Computed values

crystal, symmetry, method, phonon-limited resistivity at 300 K along the best direction [μΩ cm], ratio of the highest to the lowest resistivity by direction, phonon-limited resistivity at 77 K by Ziman's formula in r2SCAN [μΩ cm], rise of the phonon-limited resistivity with temperature at 300 K in r2SCAN [% per K], Drude lifetime of the electrons at 300 K in r2SCAN [fs], plasma energy in r2SCAN [eV]
Y3InH4, No. 123, r2SCAN meta-GGA, 21.03, 1.16, 3.65, 0.384, 14.5, 3.91